First-principles data

Crystal & Space group & System & Theory & Remark & ¹⁴N NQCC [MHz] & Atomic spin population (Voronoi partitioning) [electrons] \\
\hline
β-trisilicon tetranitride & - & Al–vacancy defect pair (AlSi–VN), charge -1, spin 1/2, on the N site with 3 Si at a mean 1.73 Å, about Cs symmetry, nucleus: N with 3 Si at 1.74 to 1.78 Å, 1.78 Å from the atom with the most spin & r2SCAN on HSE06 geometries & - & -2.37 & 0.014 \\
wurtzite aluminium nitride & - & H–N defect pair (H$_{\mathrm{i}}$–N$_{\mathrm{i}}$), charge +1, spin 1/2, about C1 symmetry, nucleus: N with 1 N at 1.34 Å and 2 Al at 1.85 to 1.86 Å, part of the defect and with the most spin & r2SCAN on HSE06 geometries & - & -4.97 & 0.623 \\
disilicon dinitride oxide & Cmc2$_{1}$ & O–H defect pair (O$_{\mathrm{N}}$–H$_{\mathrm{i}}$), charge -1, spin 1/2, about C1 symmetry, nucleus: N with 3 Si at 1.69 to 1.82 Å, 1.82 Å from the atom with the most spin & r2SCAN on HSE06 geometries & this charge is never the stable one & -2.02 & 0.107 \\
hexagonal gallium mononitride & - & B–vacancy defect pair (BGa–VGa), charge -2, spin 1/2, about C1 symmetry, nucleus: N with 1 B at 1.60 Å and 2 Ga at 1.99 to 2.00 Å, with the most spin & r2SCAN on HSE06 geometries & - & 3.31 & 0.808 \\